DFT results

Ba2Bi2S5 (C2/m), (110) surface, 9.7 Å film by HISS+SOC => EA 2.51 eV